Computed values

| Formula | System | Method | Remark | Result |
|---|---|---|---|---|
| amorphous SiO₂ with 4.1×10¹⁴ OH/cm² | reaction O-H* + MoF6 → O-MoF5* + HF at a full inhibitor layer of bis(dimethylamino)dimethylsilane (bound by SiMe2(NMe2)2 + H* → SiC4H12N* + C2H7N; 2.1 per nm²), less one molecule per cell,, 1.45 nm² of surface per supercell | rev-vdW-DF2//r²SCAN+rVV10 | not checked against measurements; one patch of a glass that a learned potential made; the reference layer relaxed to a lower form; the slab has a lower form | ΔETS (vs. separated reactants) 0.69 eV; ΔE, separated reactants → adsorbed products -0.12 eV; reaction energy to the fully separated products, referenced to the separated reactants 0.14 eV |
| bare W(110) | reaction HfCl4 → HfCl3* + Cl* at a full inhibitor layer of diethyl sulfide (bound by Et2S → C2H5S* + C2H5*; 2.7 per nm²), less one molecule per cell,, 1.48 nm² cell | optB88-vdW//r²SCAN+rVV10 | not checked against measurements | ΔETS (vs. separated reactants) -1.93 eV; activation energy Ea referenced to the adsorbed state 0.35 eV; transition-state destabilization by the inhibitor (positive if raised), inhibited minus uninhibited surface at their respective best sites 0.52 eV; ΔE, separated reactants → adsorbed products -2.01 eV |
| amorphous Si3N4 with 4.3 NH2 and 4.3 NH per nm² | reaction [C4H10O3Si]H* + HfCp(NMe2)3 → [C4H10O3Si]Hf(C5H5)(NMe2)2* + HNMe2 (HfCp(NMe2)3 = (cyclopentadienyl)tris(dimethylamido)hafnium) at a full inhibitor layer of butyltrihydroxysilane (bound by Si(nBu)(OH)3 + NH2* → SiC4H11O3* + NH3; 3.4 per nm²), less one molecule per cell,, 1.16 nm² cell | optB88-vdW//r²SCAN+rVV10 | not checked against measurements; its edge-sharing tetrahedra may be unusually reactive; one patch of a glass that a learned potential made; the reference layer relaxed to a lower form; the slab has a lower form | ΔETS (vs. separated reactants) -1.40 eV; activation energy Ea referenced to the adsorbed state 0.16 eV; ΔE, separated reactants → adsorbed products -2.08 eV; reaction energy to the fully separated products, referenced to the separated reactants -1.64 eV |
| amorphous Al₂O₃ with 7.2×10¹⁴ OH/cm² | reaction Mo(cht)(CO)3 → Mo(cht)(CO)2* + CO (Mo(cht)(CO)3 = tricarbonyl(cycloheptatriene)molybdenum) at a full inhibitor layer of aniline (bound by aniline + OH* → C6H6N* + H2O; 4.5 per nm²), 1.11 nm² of surface per supercell | rev-vdW-DF2//r²SCAN+rVV10 | not checked against measurements; a structure isn't fully relaxed; from a constrained structure, not a true saddle; one patch of a glass that a learned potential made; other bonds change too; the slab has a lower form | ΔETS (vs. separated reactants) 8.40 eV; activation energy Ea referenced to the adsorbed state 8.91 eV; transition-state destabilization by the inhibitor (positive if raised), inhibited minus uninhibited surface at their respective best sites 7.97 eV |
| hydroxylated (1̄11) surface of monoclinic ZrO₂, with 4.5 bridging OH groups per nm² | reaction BuPO3H2 → O2P(OH)Bu* + H* (by O-H scission; BuPO3H2 = butylphosphonic acid), 1.33 nm² of surface per supercell | optB88-vdW//r²SCAN+rVV10 | r2SCAN+rVV10 missed its lab check on barriers; a lower path may exist | ΔETS (vs. separated reactants) -2.43 eV |
| porous organosilicate glass (SiCOH) with a CH3:Si ratio of 2:3 (Si₂₇C₁₈O₄₅H₅₄ model) | reaction Si-CH3 + H2O → Si-OH + CH4 of one molecule with one Si-CH3 bond, for one representative 1.84 Å Si–C bond, attacked Si coordinated by 3 O and 1 C, leaving C by 3 H and 1 Si, at 111°, 111° and 111° to the breaking bond | PBE0-D3(BJ) on r²SCAN+rVV10 geometries | barely checked against measurements; the glass is a bond-switching model; probably about 0.2 eV too low, to judge by coupled cluster on molecules | energy of the activated complex relative to the free gas and the bare glass 1.97 eV; Ea (from the molecule's lowest state next to the bond) 2.38 eV |
| amorphous HfO₂ with 6.7×10¹⁴ OH/cm² | reaction [C2H5O]* + Ru(EtCp)2 → EtCp* + [C2H5O]Ru(EtCp) (Ru(EtCp)2 = bis(ethylcyclopentadienyl)ruthenium) at a full inhibitor layer of ethanol (bound by EtOH + OH* → C2H5O* + H2O; 5.9 per nm²), less one molecule per cell,, 1.19 nm² of surface per supercell | rev-vdW-DF2//r²SCAN+rVV10 | not checked against measurements; from a constrained structure, not a true saddle; one patch of a glass that a learned potential made | ΔETS (vs. separated reactants) 4.75 eV; activation energy Ea referenced to the adsorbed state 5.54 eV |
| bare Ru(0001) surface | reaction Hf(NEtMe)4 → Hf(NEtMe)3* + NEtMe* (Hf(NEtMe)4 = tetrakis(ethylmethylamido)hafnium) at a full inhibitor layer of ethanol (bound by EtOH → C2H5O* + ½ H2; 5.7 per nm²), less one molecule per cell,, 1.57 nm² of surface per supercell | r²SCAN+rVV10 | not checked against measurements; from a constrained structure, not a true saddle; the inhibitors move aside, over an unknown barrier | ΔETS (vs. separated reactants) 0.19 eV; activation energy Ea referenced to the adsorbed state 0.98 eV; transition-state destabilization by the inhibitor (positive if raised), inhibited minus uninhibited surface at their respective best sites 3.27 eV |